Simulation summary

According to r²SCAN, Al5NiSc3 (space group P-62m) has an unscreened free-carrier plasma energy ħω_p of 3.21 eV, a minimum unscreened plasma energy over polarizations of 2.87 eV, a lowest plasmon energy ħω_pl of 14.89 eV, a negative of the ratio of the real to the imaginary part of the permittivity at 633 nm of 0.07, a solar absorptance of an opaque sample of 44 % and a daylight transmittance of a 10 nm film of 23 %.